{"compound": "L21 TiCu2Al", "system": "+3% uniaxial deformation along [110]", "method": "DFT-r2SCAN", "lowest optical phonon at the zone centre (negative if imaginary) [cm⁻¹]": 130.3}
{"compound": "In3AlSb3As", "space_group": "Cm", "system": "-1.5% uniaxial deformation along [100]", "method": "DFT-r2SCAN", "longest distance from As to its first shell of neighbours [Å]": 2.674, "mean transverse strain [%]": 0.395}
{"compound": "AgMnO2", "space_group": "C2/m", "method": "DFT-r2SCAN", "remark": "not the ground state", "lowest optical phonon at the zone centre (negative if imaginary) [cm⁻¹]": 79.89}
{"compound": "Ta2AlCo5", "space_group": "C222", "method": "DFT-PBEsol", "density of states within about 0.2 eV of the Fermi level [states/eV per atom]": 0.920, "spin polarisation near the Fermi level [%]": -28.08, "largest spin moment on one atom [μB]": 0.784}
{"compound": "PtCoNi2Ge2", "space_group": "P4mm", "method": "DFT-r2SCAN", "volume [Å³/atom]": 12.8}
{"compound": "In3Al2AsSb4", "space_group": "R3m", "system": "+2% biaxial strain in the (10-10) plane", "method": "DFT-r2SCAN", "remark": "without LO-TO splitting", "highest zone-center phonon frequency [cm-1]": 338}
{"compound": "rock-salt ZnO", "space_group": "Fm-3m", "system": "+0.75% uniaxial strain along [001]", "method": "PET-OMat-S+D3(BJ) (machine-learned potential)", "energy relative to the unstrained cell [meV/atom]": 0.186, "uniaxial stress, positive in tension [GPa]": 0.846}
{"compound": "Ga4P2AsSb", "space_group": "Pmm2", "method": "PET-MAD-S 1.6+D3(BJ) (machine-learned potential)", "bulk modulus [GPa]": 68}
{"compound": "TiMo5", "space_group": "Cmmm", "method": "DFT-HSE06", "lowest optical phonon at the zone centre (negative if imaginary) [cm⁻¹]": 197.8}
{"compound": "Cs2CaH2F2", "space_group": "I4/mmm", "method": "BEEF-vdW", "elastic constant C13 [GPa]": 8.49, "elastic constant C33 [GPa]": 27.93, "elastic constant C44 [GPa]": 7.86, "Poisson's ratio (Hill average)": 0.248, "longitudinal speed of sound in a polycrystal [km/s]": 3.287, "transverse speed of sound in a polycrystal [km/s]": 1.903}
{"compound": "HfZrSnC", "space_group": "P-3m1", "method": "DFT (LDA)", "formation energy [eV/atom]": -0.89}
{"compound": "MgZn4STe4", "space_group": "I-4", "method": "LDA+U", "calculated band gap [eV]": 1.73}